DFT results

diamond cubic Si (Fd-3m), Zn on Si's site next to Zn on Si's site, charge 0, spin 1, about D3d symmetry, nucleus: Si with 4 Si at 2.34 to 2.36 Å, 2.34 Å from the atom with the most spin, mean of 12 alike by PBEsol on HSE06 geometries (remark: the ground state is unsure; probably depends on the cell's size) → Voronoi spin population of the atom 0.017 electrons
β-Si3N4 (P63/m), Si on N's site next to a vacancy of N, charge +1, spin 1/2, on the N site with 3 Si at a mean 1.73 Å and the N site with 3 Si at a mean 1.74 Å, about C1 symmetry, nucleus: Si with 2 N at 1.79 to 1.82 Å and 1 Si at 2.22 Å, 2.62 Å from the atom with the most spin by DD-PBE0 on HSE06 geometries → Voronoi spin population of the atom 0.162 electrons
4H-SiC (P63mc), F on C's site next to N on C's site, 4H polytype, charge +1, spin 1/2, on the hexagonal site of C and the quasi-cubic site of C, about C1 symmetry, nucleus: C with 4 Si at 1.88 Å, 4.93 Å from the atom with the most spin by r²SCAN on HSE06 geometries (remark: this charge is never the stable one) → Voronoi spin population of the atom 0.035 electrons
zinc blende SiGe, copper atom occupying a silicon lattice site (Cu_Si), an ordered alloy, charge 0, spin 1/2, about Cs symmetry, nucleus: Ge with 4 Si at 2.40 to 2.41 Å, 3.95 Å from the atom with the most spin by PBEsol on HSE06 geometries (remark: not the lowest state that a search found; not HSE06's ground state; probably depends on the cell's size; a mean over unlike nuclei or directions; sensitive to the k-mesh) → Voronoi spin population of the atom 0.026 electrons